DFT results

| Formula | Space group | Functional | Result |
|---|---|---|---|
| Ba2ScO3Br | P4/nmm | r²SCAN | hole mass (in the ab plane) 1.7 m_e |
| Rb2MgAt4 | I4/mmm | r2SCAN+rVV10 | hole mass (in the ab plane) 1.6 m_e; hole mass (along c) 1.2 m_e |
| Rb2PdSe2 | Immm | r2SCAN+rVV10 | hole mass (along a) 0.73 m_e; hole mass (along b) 1.8 m_e; hole mass (along c) 20 m_e |
| Mg2ZnO3 | Cmc21 | r²SCAN | hole mass (along c) 2.1 m_e; hole mass (along b) 5.4 m_e; hole mass (along a) 8.2 m_e |